Computed values

amorphous InGaZnO4, In atom (neighbours O at 2.09, 2.10, 2.14 and 2.45 Å; H at 1.79 Å; nearest metal Ga at 3.14 Å; 1.79 Å from the defect) at interstitial H (charge -1; as H on metal; nearest metals In at 1.8 Å, Zn at 2.0 Å, Ga at 2.9 Å, Ga at 3.0 Å and Ga at 3.2 Å)
functional: r²SCAN
remark: not checked against measurements; a learned potential made the glass; usually not the lowest form at this charge; includes a lasting rearrangement of the glass; without the cell's charged background, about 0.2 eV higher per unit of positive charge; with the core hole its sign may differ
initial-state indium 1s core-electron binding energy minus its mean value in the film without defects: 0.04 eV
change in the atom's initial-state In 1s binding energy on introducing the defect: 0.11 eV